Relaxed structures from a DFT study of Ti(CH3)Cl3 adsorbed on Si-terminated C54-TiSi2(111) precovered with 8.8 CH3 per nm²

They can include metastable forms and reference structures, such as a clean host or a free molecule. Learned potentials proposed many of the starting structures, and made any amorphous part.

A slab (C13Cl3H39Si48Ti25, net moment 0.2 μB), relaxed in rev-vdW-DF2 with the first 30 atoms held:
128
Lattice="11.8869 0 0 -3.2621 11.4608 0 0 0 27.5" pbc="T T F"
Si 0.07 2.651 6
Si 6.014 2.651 6
Si 2.945 6.471 6
Si 8.889 6.471 6
Si -0.123 10.292 6
Si 5.82 10.292 6
Si 3.042 1.896 6.934
Si 8.986 1.896 6.934
Si -0.026 5.716 6.934
Si 5.917 5.716 6.934
Si 2.849 9.536 6.934
Si 8.792 9.536 6.934
Ti 5.072 0.384 7.256
Ti 11.016 0.384 7.256
Ti 2.004 4.204 7.256
Ti 7.947 4.204 7.256
Ti -1.065 8.024 7.256
Ti 4.879 8.024 7.256
Ti -0.968 3.448 8.19
Ti 4.975 3.448 8.19
Ti 1.907 7.269 8.19
Ti 7.85 7.269 8.19
Ti -1.162 11.089 8.19
Ti 4.782 11.089 8.19
Si 1.062 1.936 8.512
Si 7.005 1.936 8.512
Si 3.937 5.757 8.512
Si 9.88 5.757 8.512
Si 0.868 9.577 8.512
Si 6.812 9.577 8.512
Si 0.897 5.02 9.447
Si 6.839 5.021 9.447
Si 3.997 1.211 9.457
Si 9.94 1.212 9.457
Si -2.122 8.829 9.487
Si 3.822 8.828 9.488
Si 2.914 3.451 9.709
Si 8.856 3.45 9.706
Si 2.718 11.073 9.699
Si 8.66 11.075 9.695
Si -0.136 7.277 9.772
Si 5.807 7.279 9.776
Si 2.77 6.42 10.43
Si 8.712 6.421 10.426
Si -0.052 2.728 10.547
Si 5.892 2.731 10.545
Si -0.197 10.371 10.69
Si 5.749 10.37 10.696
Ti 1.953 1.217 11.062
Ti 7.898 1.216 11.062
Ti -1.042 5.027 11.115
Ti 4.906 5.03 11.119
Ti 1.784 8.721 11.181
Ti 7.728 8.719 11.186
Ti 4.933 0.391 11.905
Ti 10.881 0.401 11.896
Ti 1.867 4.192 11.889
Ti 7.813 4.189 11.886
Ti -1.042 8.14 11.979
Ti 4.901 8.13 11.991
Si -2.29 10.382 12.007
Si 3.661 10.38 12.016
Si 3.913 2.735 12.325
Si 9.858 2.737 12.338
Si 2.952 6.543 12.678
Si 8.913 6.535 12.67
Si 0.544 6.251 12.933
Si 6.505 6.252 12.932
Si 0.378 2.386 13.046
Si 6.321 2.386 13.039
Si 0.834 9.533 13.637
Si 6.772 9.516 13.645
H 2.827 0.316 13.942
H 8.753 0.291 13.939
H 4.575 0.708 13.948
H 10.502 0.69 13.943
H -1.657 8.272 13.913
H 4.273 8.265 13.923
C 3.358 3.496 14.038
H 2.424 4.11 14.049
C 9.311 3.482 14.065
H 8.378 4.094 14.073
C 0.559 11.376 14.174
C 6.488 11.358 14.176
H 4.143 4.154 14.434
C -0.88 8.948 14.358
C 5.078 8.897 14.384
H 10.101 4.132 14.464
H 3.165 2.673 14.742
H -1.423 9.846 14.671
H 9.119 2.647 14.757
C 0.299 6.006 14.834
C 6.316 5.969 14.837
H 4.556 9.786 14.752
C 0.456 2.123 14.966
C 6.394 2.096 14.957
H 2.482 8.107 15.039
H 8.446 8.113 15.037
H 6.645 4.947 15.076
H 0.643 5.003 15.125
H -0.773 6.081 15.079
H 5.258 6.056 15.132
C 1.959 9.067 15.11
C 7.906 9.064 15.119
H 6.788 1.087 15.163
H 0.934 1.154 15.184
H 2.705 9.863 15.242
H 5.37 8.291 15.254
H -0.597 8.392 15.264
H 8.637 9.87 15.259
H 0.654 11.31 15.271
H 6.582 11.297 15.274
H -0.551 2.11 15.409
H 5.395 2.165 15.411
H 7.047 2.823 15.46
H 1.037 2.905 15.474
H 0.847 6.726 15.455
H 6.905 6.658 15.456
H 7.282 9.033 16.027
H 1.339 9.057 16.022
Cl 3.144 5.717 17.13
H 6.218 4.122 17.386
Cl 3.359 2.06 17.616
Ti 3.824 4.066 18.437
C 5.87 4.203 18.428
H 6.169 5.177 18.848
H 6.294 3.386 19.034
Cl 3.22 4.31 20.536

A slab (C13Cl3H39Si48Ti25, net moment 0.2 μB), relaxed in rev-vdW-DF2 with the first 30 atoms held:
128
Lattice="11.8869 0 0 -3.2621 11.4608 0 0 0 27.5" pbc="T T F"
Si 0.07 2.651 6
Si 6.014 2.651 6
Si 2.945 6.471 6
Si 8.889 6.471 6
Si -0.123 10.292 6
Si 5.82 10.292 6
Si 3.042 1.896 6.934
Si 8.986 1.896 6.934
Si -0.026 5.716 6.934
Si 5.917 5.716 6.934
Si 2.849 9.536 6.934
Si 8.792 9.536 6.934
Ti 5.072 0.384 7.256
Ti 11.016 0.384 7.256
Ti 2.004 4.204 7.256
Ti 7.947 4.204 7.256
Ti -1.065 8.024 7.256
Ti 4.879 8.024 7.256
Ti -0.968 3.448 8.19
Ti 4.975 3.448 8.19
Ti 1.907 7.269 8.19
Ti 7.85 7.269 8.19
Ti -1.162 11.089 8.19
Ti 4.782 11.089 8.19
Si 1.062 1.936 8.512
Si 7.005 1.936 8.512
Si 3.937 5.757 8.512
Si 9.88 5.757 8.512
Si 0.868 9.577 8.512
Si 6.812 9.577 8.512
Si 0.893 5.023 9.446
Si 6.838 5.024 9.447
Si 3.988 1.219 9.459
Si 9.932 1.217 9.459
Si -2.121 8.827 9.484
Si 3.823 8.826 9.484
Si 2.914 3.454 9.712
Si 8.858 3.454 9.71
Si 2.709 11.082 9.691
Si 8.652 11.082 9.69
Si -0.136 7.276 9.773
Si 5.81 7.275 9.774
Si 2.771 6.412 10.427
Si 8.717 6.416 10.428
Si -0.053 2.728 10.537
Si 5.892 2.726 10.534
Si -0.184 10.377 10.696
Si 5.756 10.375 10.695
Ti 1.948 1.221 11.072
Ti 7.891 1.223 11.078
Ti -1.032 5.029 11.13
Ti 4.914 5.025 11.135
Ti 1.785 8.711 11.179
Ti 7.731 8.714 11.181
Ti 4.938 0.407 11.909
Ti 10.878 0.402 11.908
Ti 1.86 4.208 11.882
Ti 7.814 4.212 11.878
Ti -1.043 8.134 11.977
Ti 4.902 8.131 11.977
Si -2.291 10.383 11.969
Si 3.649 10.379 11.97
Si 3.873 2.732 12.353
Si 9.831 2.737 12.352
Si 2.985 6.531 12.67
Si 8.929 6.537 12.672
Si 0.568 6.279 12.942
Si 6.515 6.275 12.946
Si 0.342 2.434 13.035
Si 6.273 2.462 13.03
Si 0.843 9.498 13.636
Si 6.786 9.5 13.645
H -1.66 8.319 13.942
H 4.295 8.287 13.926
H 3.039 0.396 13.973
H 8.938 0.377 13.95
H 4.838 0.566 14.022
H 10.73 0.594 13.995
C 3.291 3.488 14.063
C 9.249 3.487 14.064
H 2.353 4.097 14.055
H 8.31 4.093 14.05
C 0.715 11.342 14.215
C 6.627 11.348 14.196
C -0.941 9.096 14.31
C 4.999 9.08 14.294
H -1.509 10.027 14.43
H 4.418 10.002 14.415
H 4.065 4.146 14.476
H 10.02 4.149 14.479
H 3.087 2.662 14.762
H 9.041 2.661 14.762
C 0.381 6.027 14.855
C 6.338 6.033 14.857
H 2.455 7.946 14.936
C 0.42 2.216 14.965
C 6.343 2.285 14.96
H -0.105 5.05 14.996
H 5.637 5.198 15.012
H 8.342 7.951 15.017
C 1.929 8.895 15.088
C 7.856 8.928 15.127
H 0.993 1.304 15.204
H 6.947 1.401 15.223
H 7.295 5.758 15.328
H -0.722 8.721 15.324
H 5.205 8.706 15.31
H 2.672 9.671 15.318
H 8.629 9.682 15.323
H 0.771 11.242 15.313
H 6.681 11.264 15.294
H -0.583 2.107 15.401
H 5.343 2.145 15.394
H 6.798 3.165 15.436
H 1.351 5.992 15.373
H -0.245 6.778 15.353
H 5.934 6.895 15.4
H 0.912 3.067 15.457
H 1.286 8.788 15.975
H 7.209 8.892 16.019
Cl 4.639 11.082 17.418
Cl 3.974 7.476 17.801
Ti 3.502 9.52 18.514
Cl 1.343 9.98 18.683
H 5.3 9.384 20.422
C 4.218 9.591 20.433
H 4.033 10.595 20.846
H 3.698 8.834 21.04

A slab (C13Cl3H39Si48Ti25), relaxed in rev-vdW-DF2 with the first 30 atoms held:
128
Lattice="11.8869 0 0 -3.2621 11.4608 0 0 0 27.5" pbc="T T F"
Si 0.07 2.651 6
Si 6.014 2.651 6
Si 2.945 6.471 6
Si 8.889 6.471 6
Si -0.123 10.292 6
Si 5.82 10.292 6
Si 3.042 1.896 6.934
Si 8.986 1.896 6.934
Si -0.026 5.716 6.934
Si 5.917 5.716 6.934
Si 2.849 9.536 6.934
Si 8.792 9.536 6.934
Ti 5.072 0.384 7.256
Ti 11.016 0.384 7.256
Ti 2.004 4.204 7.256
Ti 7.947 4.204 7.256
Ti -1.065 8.024 7.256
Ti 4.879 8.024 7.256
Ti -0.968 3.448 8.19
Ti 4.975 3.448 8.19
Ti 1.907 7.269 8.19
Ti 7.85 7.269 8.19
Ti -1.162 11.089 8.19
Ti 4.782 11.089 8.19
Si 1.062 1.936 8.512
Si 7.005 1.936 8.512
Si 3.937 5.757 8.512
Si 9.88 5.757 8.512
Si 0.868 9.577 8.512
Si 6.812 9.577 8.512
Si 4 1.178 9.442
Si 9.986 1.22 9.426
Si 0.93 5.057 9.44
Si 6.831 5.004 9.462
Si -2.159 8.819 9.458
Si 3.845 8.853 9.491
Si 2.913 3.449 9.718
Si 8.875 3.458 9.704
Si -0.154 7.296 9.703
Si 2.735 11.076 9.729
Si 8.661 11.064 9.704
Si 5.817 7.266 9.799
Si 8.693 6.409 10.418
Si -0.012 2.766 10.539
Si 2.856 6.555 10.551
Si -0.292 10.268 10.625
Si 5.924 2.709 10.748
Si 5.745 10.385 10.667
Ti 1.93 1.165 11.029
Ti 8.012 1.245 11.012
Ti -1.066 5.024 11.076
Ti 4.863 5.014 11.111
Ti 7.718 8.725 11.128
Ti 1.837 8.822 11.194
Ti 4.711 0.187 11.899
Ti 10.907 0.38 11.92
Ti 1.948 4.21 11.934
Ti 7.851 4.18 11.882
Ti -1.09 8.054 11.962
Ti 4.913 8.174 12.018
Si -2.282 10.316 12.049
Si 3.726 10.548 12.134
Si 3.934 2.632 12.177
Si 0.914 6.496 12.163
Si 9.912 2.756 12.316
Si 8.838 6.537 12.658
Si 0.393 2.426 13.036
Si 6.415 6.131 12.993
Si 3.21 6.361 13.042
Si 6.579 1.369 13.096
H 3.286 0.639 13.344
Si 6.871 9.442 13.634
H 9.33 0.483 13.704
Si 0.872 9.543 13.718
C 3.554 3.193 13.979
C 9.259 3.491 14.016
H 8.256 3.988 14.038
H -1.38 7.898 14
H 4.321 8.411 13.961
H 11.112 0.33 14.081
H 2.675 3.878 14.06
C 0.137 11.282 14.109
C 6.85 11.302 14.155
H 4.41 3.747 14.384
H 9.967 4.228 14.422
C 5.145 9.024 14.414
H -0.923 11.12 14.366
C -0.471 8.356 14.469
H 3.316 2.338 14.625
H 9.158 2.649 14.716
H 4.667 9.963 14.716
C 6.419 5.85 14.914
H 0.092 7.509 14.887
H 3.917 0.248 14.978
C 6.629 1.715 14.98
C 0.499 2.25 14.967
C 3.14 6.26 14.983
H 8.365 7.855 15.013
C 8.053 8.906 15.029
H 8.956 9.532 14.974
H 6.665 2.793 15.197
H 5.747 5.016 15.167
C 2.016 9.485 15.243
H 2.685 10.355 15.231
H 6.66 11.306 15.24
H 1.035 1.331 15.252
H 7.427 5.578 15.26
H 2.094 6.42 15.282
H 5.392 8.464 15.33
H -0.908 8.922 15.309
H 7.52 1.257 15.437
H -0.504 2.214 15.415
H 1.034 3.107 15.4
H 3.441 5.274 15.352
H 2.614 8.582 15.356
H 5.737 1.298 15.471
H 6.1 6.712 15.514
H 3.771 6.998 15.492
H -0.431 5.334 15.971
H 7.566 9.107 15.999
H 1.363 9.571 16.129
C -0.106 5.389 17.024
H 0.694 4.654 17.21
H 0.261 6.403 17.253
Cl 9.463 2.977 17.683
Cl 8.744 6.589 17.84
Ti 10.193 4.983 18.265
Cl -0.863 5.063 20.297

A slab (C13Cl3H39Si48Ti25), relaxed in rev-vdW-DF2 with the first 30 atoms held:
128
Lattice="11.8869 0 0 -3.2621 11.4608 0 0 0 27.5" pbc="T T F"
Si 0.07 2.651 6
Si 6.014 2.651 6
Si 2.945 6.471 6
Si 8.889 6.471 6
Si -0.123 10.292 6
Si 5.82 10.292 6
Si 3.042 1.896 6.934
Si 8.986 1.896 6.934
Si -0.026 5.716 6.934
Si 5.917 5.716 6.934
Si 2.849 9.536 6.934
Si 8.792 9.536 6.934
Ti 5.072 0.384 7.256
Ti 11.016 0.384 7.256
Ti 2.004 4.204 7.256
Ti 7.947 4.204 7.256
Ti -1.065 8.024 7.256
Ti 4.879 8.024 7.256
Ti -0.968 3.448 8.19
Ti 4.975 3.448 8.19
Ti 1.907 7.269 8.19
Ti 7.85 7.269 8.19
Ti -1.162 11.089 8.19
Ti 4.782 11.089 8.19
Si 1.062 1.936 8.512
Si 7.005 1.936 8.512
Si 3.937 5.757 8.512
Si 9.88 5.757 8.512
Si 0.868 9.577 8.512
Si 6.812 9.577 8.512
Si 4.021 1.229 9.422
Si 9.939 1.182 9.421
Si 3.833 8.827 9.416
Si 0.944 5.026 9.46
Si 6.861 4.998 9.457
Si -2.113 8.79 9.477
Si 2.698 11.083 9.643
Si 8.644 11.102 9.641
Si 8.822 3.426 9.659
Si 2.922 3.455 9.725
Si 5.81 7.243 9.718
Si -0.094 7.241 9.774
Si 8.729 6.401 10.501
Si 0.037 2.683 10.706
Si 2.831 6.487 10.714
Si 5.818 10.299 10.731
Si -0.102 10.4 10.714
Si 5.925 2.722 10.761
Ti 1.813 8.857 10.94
Ti 1.969 1.142 11.022
Ti 7.922 1.106 10.958
Ti -1.134 4.918 10.965
Ti 4.884 5.016 11.049
Ti 7.737 8.707 11.207
Ti 1.77 4.285 11.848
Ti 4.777 8.061 11.818
Si -2.205 10.248 11.772
Ti 10.937 0.289 11.93
Ti 5.002 0.435 11.928
Si 9.835 2.634 11.862
Ti 7.834 4.192 11.93
Si 3.696 10.354 11.851
Ti -0.954 8.021 11.984
Si 3.772 2.655 12.055
Si 6.532 6.415 12.675
Si 9.164 6.334 12.815
Si 1.658 7.135 12.758
H 4.591 4.821 13.193
Si -0.128 5.767 13.196
Si 7.147 1.825 13.302
Si 0.953 9.687 13.317
Si 1.556 1.619 13.447
C 3.776 4.064 13.366
H 2.84 4.659 13.557
H 10.129 0.954 13.715
H 3.857 6.637 13.726
Si 7.072 9.626 13.674
H 4.788 0.395 13.827
H -1.552 8.494 13.816
H -0.408 3.247 13.86
H 4.618 8.62 13.883
H 8.055 4.21 13.996
C -0.82 9.318 14.073
H -1.416 10.237 14.132
C 5.477 1.265 14.192
C 8.86 4.995 14.172
C 2.904 6.943 14.193
H 4.725 10.369 14.196
C 10.496 0.037 14.257
C 5.27 9.417 14.282
C 0.437 2.82 14.411
H 4.012 3.692 14.379
H 9.762 4.427 14.39
H 4.819 2.069 14.516
H 11.51 0.22 14.635
C 6.246 6.318 14.611
H 1.046 3.642 14.824
H 3.079 7.839 14.784
H 6.133 5.263 14.898
H 2.644 6.133 14.89
H 5.334 6.836 14.925
H 3.177 0.272 14.97
H 8.608 8.022 14.991
H 9.827 0.059 15.132
H 5.745 0.694 15.117
C 2.379 1.006 15.067
H 8.506 5.464 15.099
C -0.261 5.872 15.126
H -0.578 9.031 15.111
C 1.758 9.646 15.072
H 2.84 9.817 15.089
H 7.057 6.738 15.212
C 8.101 8.979 15.168
H 0.044 2.277 15.285
H -0.982 6.655 15.407
H 5.315 9.17 15.357
H 0.713 6.162 15.547
H 8.862 9.712 15.464
H 2.767 1.879 15.62
H -0.571 4.941 15.617
H 1.53 8.71 15.601
H 1.59 0.574 15.709
H 1.292 10.448 15.667
Ti 7.432 1.94 15.821
H 7.418 8.856 16.024
Cl 9.416 2.733 16.419
Cl 5.873 3.321 16.681
Cl 4.164 11.438 16.901

A slab (C13Cl3H39Si48Ti25, net moment 0.2 μB), relaxed in rev-vdW-DF2 with the first 30 atoms held:
128
Lattice="11.8869 0 0 -3.2621 11.4608 0 0 0 27.5" pbc="T T F"
Si 0.07 2.651 6
Si 6.014 2.651 6
Si 2.945 6.471 6
Si 8.889 6.471 6
Si -0.123 10.292 6
Si 5.82 10.292 6
Si 3.042 1.896 6.934
Si 8.986 1.896 6.934
Si -0.026 5.716 6.934
Si 5.917 5.716 6.934
Si 2.849 9.536 6.934
Si 8.792 9.536 6.934
Ti 5.072 0.384 7.256
Ti 11.016 0.384 7.256
Ti 2.004 4.204 7.256
Ti 7.947 4.204 7.256
Ti -1.065 8.024 7.256
Ti 4.879 8.024 7.256
Ti -0.968 3.448 8.19
Ti 4.975 3.448 8.19
Ti 1.907 7.269 8.19
Ti 7.85 7.269 8.19
Ti -1.162 11.089 8.19
Ti 4.782 11.089 8.19
Si 1.062 1.936 8.512
Si 7.005 1.936 8.512
Si 3.937 5.757 8.512
Si 9.88 5.757 8.512
Si 0.868 9.577 8.512
Si 6.812 9.577 8.512
Si 0.894 5.025 9.445
Si 6.837 5.024 9.446
Si 3.983 1.223 9.453
Si 9.927 1.221 9.453
Si -2.121 8.825 9.485
Si 3.82 8.825 9.485
Si 2.914 3.457 9.71
Si 8.856 3.456 9.707
Si 2.702 11.088 9.685
Si 8.647 11.086 9.687
Si -0.134 7.278 9.778
Si 5.809 7.276 9.776
Si 2.774 6.411 10.433
Si 8.717 6.409 10.433
Si -0.052 2.726 10.529
Si 5.888 2.724 10.531
Si -0.168 10.377 10.705
Si 5.772 10.374 10.7
Ti 1.947 1.225 11.073
Ti 7.888 1.224 11.071
Ti -1.03 5.023 11.133
Ti 4.914 5.024 11.137
Ti 1.787 8.703 11.191
Ti 7.733 8.702 11.185
Ti 4.942 0.428 11.901
Ti 10.877 0.415 11.91
Ti 1.862 4.212 11.876
Ti 7.809 4.212 11.876
Si -2.281 10.382 11.943
Si 3.658 10.379 11.937
Ti -1.034 8.124 11.987
Ti 4.905 8.12 11.982
Si 9.823 2.744 12.346
Si 3.87 2.74 12.36
Si 2.987 6.527 12.68
Si 8.937 6.527 12.679
Si 0.562 6.258 12.948
Si 6.512 6.263 12.945
Si 0.323 2.463 13.026
Si 6.26 2.475 13.031
H 3.437 0.44 13.646
H 9.359 0.453 13.614
Si 0.878 9.393 13.701
Si 6.814 9.403 13.679
H 4.263 8.344 13.94
H -1.679 8.357 13.958
H 5.187 0.218 14.134
H 11.105 0.235 14.133
C 3.266 3.472 14.072
C 9.21 3.453 14.064
H 2.332 4.085 14.055
H 8.282 4.076 14.054
C 0.9 11.25 14.181
C 6.819 11.262 14.155
C -0.937 9.106 14.339
C 4.999 9.105 14.31
H -1.46 10.07 14.416
H 4.468 10.064 14.39
H 4.037 4.122 14.504
H 9.983 4.085 14.518
H 8.977 2.604 14.724
H 3.049 2.639 14.757
C 0.342 6.004 14.854
C 6.297 6.018 14.853
C 0.388 2.275 14.955
C 6.32 2.299 14.961
H -0.364 5.169 14.978
H 5.586 5.189 14.983
H 2.396 7.803 15.075
H 8.334 7.829 15.063
H 1.036 1.42 15.216
H 6.962 1.443 15.229
C 1.927 8.789 15.185
C 7.861 8.813 15.169
H 0.624 11.335 15.244
H 6.522 11.332 15.212
H 1.285 5.723 15.35
H 7.24 5.733 15.346
H 5.165 8.754 15.342
H 5.32 2.108 15.376
H 11.279 2.072 15.371
H 0.791 3.17 15.447
H 6.729 3.196 15.446
H -0.075 6.865 15.389
H 5.888 6.884 15.387
H -0.778 8.743 15.368
H 2.714 9.525 15.389
H 8.643 9.555 15.371
H 1.279 8.762 16.077
H 7.212 8.791 16.059
H 9.361 2.781 16.983
Cl 4.563 11.083 17.407
Cl 11.417 0.096 17.923
C 9.201 2.659 18.067
H 8.188 3.001 18.333
Ti 9.389 0.679 18.578
H 9.951 3.245 18.621
Cl 9.081 0.591 20.752
